DFT results

DFT (PBEsol) predicts that hexagonal Be₃Na₂S₄ (P6̄m2, no. 187) has a lowest optical phonon at the zone centre (negative if imaginary) of 45.99 cm⁻¹, a mean electronic relative permittivity of 3.840, a long-wavelength refractive index (mean over directions) of 1.960 and a birefringence (extraordinary less ordinary index) of -0.335.

MACE-MPA-0 (machine-learned potential) predicts that trigonal MoO₉W₂ (P3̄m1, no. 164) has a lowest optical phonon at the zone centre (negative if imaginary) of -146.0 cm⁻¹.